Computed values

With DFT (r2SCAN), we obtain for molybdenum ferrite (No. 44) a ΔE_f of -1.64 eV atom⁻¹.
With HSE06+D3, we obtain for TlNdSe2 (No. 166) a ΔE_f of -1.56 eV atom⁻¹.
With r²SCAN+rVV10, we obtain for CsTl4AlS4 (No. 82) a ΔE_f of -0.81 eV atom⁻¹.
Calculations on V3B2O8 (No. 12) with DFT-PBE yield a ΔE_f of -2.20 eV atom⁻¹.
Calculations on MgSc2O4 (Cmc21) with DFT-PBE yield a ΔE_f of -3.21 eV atom⁻¹.
With DFT (r2SCAN), we obtain for LiLu2NS2 (No. 164) a ΔE_f of -1.98 eV atom⁻¹.
Calculations on RbPt4Sb2 (No. 65) with DFT (r2SCAN) yield a ΔE_f of -0.39 eV atom⁻¹.
With DFT (r2SCAN), we obtain for Ni2CrO5 (No. 141) a ΔE_f of -1.49 eV atom⁻¹.
Calculations on NbRh3Be (No. 221) with DFT (r2SCAN) yield a ΔE_f of -0.21 eV atom⁻¹.
Calculations on Hg3MnO2F6 (No. 166) with r²SCAN+U+rVV10 yield a ΔE_f of -1.72 eV atom⁻¹.
With r²SCAN+U, we obtain for KLiNi2O4 (C2/m) a ΔE_f of -1.34 eV atom⁻¹.
Calculations on LuAgCdTe3 (No. 160) with r²SCAN+rVV10 yield a ΔE_f of -0.80 eV atom⁻¹.
With r²SCAN+rVV10, we obtain for LiBaAs (No. 187) a ΔE_f of -1.15 eV atom⁻¹.
Calculations on Ta2CoB2 (No. 71) with DFT-PBE yield a ΔE_f of -0.69 eV atom⁻¹.
Calculations on EuCoIrAs2 (No. 119) with DFT (r2SCAN) yield a ΔE_f of -0.67 eV atom⁻¹.
Calculations on AgHgOBr (P21/c) with r²SCAN+rVV10 yield a ΔE_f of -0.39 eV atom⁻¹.
With r²SCAN+U, we obtain for CsCuO2 (No. 15) (spin polarisation off) a ΔE_f of -1.21 eV atom⁻¹.
In experiments on CdCO3 (R-3c), the formation enthalpy is -747 kJ/mol, or -1.55 eV/atom (G0_1, 298 K). Calculations on otavite (cadmium carbonate) (No. 167) with PBE0 yield a ΔE_f of -1.43 eV atom⁻¹.
With r²SCAN+rVV10, we obtain for Tl4Pb3Se3S2 (R-3m) a ΔE_f of -0.54 eV atom⁻¹.
Calculations on Cr5Ga (No. 12) with r²SCAN+rVV10 yield a ΔE_f of -0.06 eV atom⁻¹.
Calculations on MgIrZn2 (I4/mmm) with DFT (r2SCAN) yield a ΔE_f of -0.34 eV atom⁻¹.
With DFT (r2SCAN), we obtain for AuInO2 (No. 194) a ΔE_f of -1.16 eV atom⁻¹.
Calculations on U2TiTaN6 (No. 12) with DFT (r2SCAN) yield a ΔE_f of -1.52 eV atom⁻¹.
With hybrid DFT (HSE06), we obtain for RbTlW2O8 (No. 164) a ΔE_f of -1.84 eV atom⁻¹.
Calculations on Mn3Se4 (No. 227) with DFT (r2SCAN) yield a ΔE_f of -0.80 eV atom⁻¹.
Calculations on zirconium monoarsenide (No. 194) with DFT-PBE yield a ΔE_f of -1.10 eV atom⁻¹.
Experimentally, KO3 (I4/mcm) has a formation enthalpy of -259.4 kJ/mol (298 K). Calculations on potassium ozonide (No. 44) with DFT (r2SCAN) yield a ΔE_f of -0.65 eV atom⁻¹.
With DFT (r2SCAN), we obtain for CeRu6B3 (No. 174) a ΔE_f of -0.10 eV atom⁻¹.
Calculations on YNi5Si3 (No. 63) with DFT (r2SCAN) yield a ΔE_f of -0.69 eV atom⁻¹.
Calculations on Li2Fe4S7 (No. 1) with DFT (r2SCAN) yield a ΔE_f of -0.72 eV atom⁻¹.
With DFT (r2SCAN), we obtain for HfNb3B4 (Pmm2) a ΔE_f of -0.84 eV atom⁻¹.
With DFT (r2SCAN), we obtain for CaEuO2 (No. 166) a ΔE_f of -3.09 eV atom⁻¹.